Calculated properties

Q: What does DD-PBE0 on HSE06 geometries give for Hf on Al's site next to a vacancy of Al in wurtzite AlN in P63mc (charge -1, spin 1/2, about C1 symmetry, nucleus: Al with 4 N at 1.88 to 1.90 Å, 4.6 Å from the atom with the most spin)?
A: The quadrupole coupling constant C_Q(²⁷Al) is 1.87 MHz and the site spin magnetisation (Voronoi-cell integration) is 0.004 electrons.

Task: estimate the r2SCAN on HSE06 geometries result for a nearest-neighbor Si_Al–C_Al pair in sapphire (Al2O3) (charge -1, spin 1/2, about C1 symmetry, nucleus: Al with 6 O at 1.81 to 2.07 Å, 2.82 Å from the atom with the most spin).
Answer: quadrupole coupling constant C_Q(²⁷Al) 2.54 MHz and site spin magnetisation (Voronoi-cell integration) 0.007 electrons